{"formula": "CrB-type ZrAl", "xc": "PBEsol", "N(E) within ~0.2 eV of EF [states/eV per atom]": 0.750, "⟨vF⟩ [10⁵ m/s]": 3.881, "modulus of rigidity (Hill average) [GPa]": 70.16, "E_Hill [GPa]": 174.6, "isotropic Poisson ratio (VRH)": 0.244, "isotropic aggregate VP [km s⁻¹]": 6.373}
{"formula": "Sc4Au4Sn3Ge", "sg": "P-43m, no. 215", "xc": "r2SCAN", "remark": "doubtful: the gap is so narrow that the bands may be inverted", "me* [m0]": 0.55}